Calculated properties

crystal; space group; functional; average atomic basin volume of cesium from Bader analysis [Å³]; average atomic basin volume of strontium from Bader analysis [Å³]; average atomic basin volume of chromium from Bader analysis [Å³]; average atomic basin volume of oxygen from Bader analysis [Å³]
CsSrCrO₄; P2₁/m; r2SCAN+U; 36.8; 17.4; 7.6; 18.0